First-principles data

RuWTaTi in P4mm
functional: DFT-PBEsol
bulk modulus: 243 GPa

In2Ni2Sr in I4/mmm
functional: DFT-r2SCAN
resistivity times mean free path, ρλ (along c): 13.34 10⁻¹⁶ Ω m²

AlZn3Li2 in R-3m
functional: MACE-MPA-0 (machine-learned potential)
volume: 16.3 Å³/atom

RhMnTiSi in F-43m
functional: HSEsol
calculated smallest direct gap: 1.746 eV
hole mass (harmonic mean over directions): 0.392 m_e
shear modulus (Hill average): 158.8 GPa
Young's modulus (Hill average): 395.6 GPa
elastic constant C11: 477.8 GPa
elastic constant C12: 150.0 GPa

SrNiSi in P4/nmm, +0.5% biaxial strain in the (001) plane
functional: DFT-r2SCAN
remark: without LO-TO splitting
highest zone-center phonon frequency: 355 cm-1

Hg2Cd2SSe3 in P3m1
functional: N12-SX
calculated smallest direct gap: 0.557 eV

SP2O6F2 in P-3
functional: HSE06+D3
calculated smallest direct gap: 4.827 eV

CaHP in Pnma
functional: r2SCAN+D4
remark: doubtful
mean electron effective mass: 0.49 m_e

N in P-1, at 2 GPa
functional: r2SCAN+D3(BJ)
remark: doubtful
longest distance from N to its first shell of neighbours: 1.093 Å
change in volume: -24.47 %

W2ZrSSe5 in P3m1
functional: r2SCAN+rVV10
formation energy: -0.74 eV/atom

SiGeN2O in P21
functional: DFT-HSE06
calculated band gap: 5.50 eV

LaFI2 in P63/mmc
functional: CAM-B3LYP
calculated smallest direct gap: 6.666 eV

GaLiSTe in Cc
functional: DFT-PBEsol
elastic Debye temperature: 231.2 K

ZnHfAl in I4mm
functional: DFT-PBEsol
density of states within about 0.2 eV of the Fermi level: 0.533 states/eV per atom
mean Fermi velocity: 5.010 10⁵ m/s
shear modulus (Hill average): 45.70 GPa
Young's modulus (Hill average): 120.4 GPa
elastic constant C11: 170.8 GPa
elastic constant C12: 78.45 GPa

HfS2Br2 in P-1
functional: r2SCAN+D3(BJ)
formation energy: -1.49 eV/atom

B7P2As3Sb2 in R3m
functional: DFT-r2SCAN
remark: without LO-TO splitting
highest zone-center phonon frequency: 779 cm-1

CuTi3 in I4/mmm
functional: DFT-PBEsol
resistivity times mean free path, ρλ (in the basal plane): 8.014 10⁻¹⁶ Ω m²
resistivity times mean free path, ρλ (along c): 11.91 10⁻¹⁶ Ω m²

Hg3ZnS3Te in Pmn21
functional: DFT-r2SCAN
lowest optical phonon at the zone centre (negative if imaginary): 17.32 cm⁻¹

HgZnS2 in I-42d
functional: Stillinger-Weber (force field)
bulk modulus: 75 GPa

CaN2Cl2 in C2/m, +1.6% biaxial strain in the (001) plane
functional: HSE06+D3
lattice constant a: 7.220 Å
lattice constant b: 4.167 Å
lattice constant c: 9.076 Å
density: 1.711 g/cm³
mean distance to the nearest neighbour: 2.099 Å
shortest distance from N to its first shell of neighbours: 1.102 Å

MoBiN3 in Cmcm, -1% equibiaxial strain in (001)
functional: PET-OMat-S (machine-learned potential)
remark: without LO-TO splitting
highest zone-center phonon frequency: 842 cm-1

Ca3NF3 in P21/m
functional: GAM
remark: doubtful: it includes the strain energy of another functional's geometry
formation energy: -2.62 eV/atom

AlIn4Sb5 in I-4
functional: PET-MAD-S 1.6 (machine-learned potential)
lowest optical phonon at the zone centre (negative if imaginary): 51.80 cm⁻¹

BiSc4Sb3Te4 in I4mm
functional: DFT-PBEsol
bulk modulus: 53 GPa

TiZrHf2O8 in Cmm2, -2.4% equibiaxial strain in (001)
functional: CHGNet 0.3.0 (machine-learned potential)
volume: 12.0 Å³/atom

MgCdS2 in I-42d
functional: DFT-HSE06
density: 3.471 g/cm³
mean distance to the nearest neighbour: 2.475 Å
lattice constant a: 5.767 Å
lattice constant c: 11.55 Å
mean distance from Cd to its 4 nearest neighbours: 2.548 Å

orthorhombic tungsten monoboride
functional: DFT-HSE06
remark: without LO-TO splitting
highest zone-center phonon frequency: 670 cm-1

GaAl3BAs5 in R3m, +1.5% biaxial strain in the (0001) plane, other dimensions held
functional: DFT-PBEsol
remark: without LO-TO splitting
highest zone-center phonon frequency: 614 cm-1

Al3LaC3 in P63/mmc
functional: DFT (LDA)
density of states within about 0.4 eV of the Fermi level: 0.230 states/eV per atom

Hf3Ru4Si in Im-3m
functional: PET-OMAD-S (machine-learned potential)
shear modulus (Hill average): 118.8 GPa
Young's modulus (Hill average): 300.8 GPa
highest zone-centre vibration of the computed cell: 236.0 cm⁻¹
energy of mixing from RuSi and RuHf in the Pm-3m structure: 9.377 meV/atom
Poisson's ratio (Hill average): 0.266
longitudinal speed of sound in a polycrystal: 5.345 km/s

Ga3AgAs2Se2 in P-4m2, +1.2% equibiaxial strain in (110)
functional: PET-MAD-S 1.6+D3(BJ) (machine-learned potential)
energy relative to the unstrained cell: 1.675 meV/atom
mean in-plane stress, positive in tension: 0.941 GPa

GaInSe2I2 in Cm
functional: r2SCAN+D3(BJ)
volume: 33.5 Å³/atom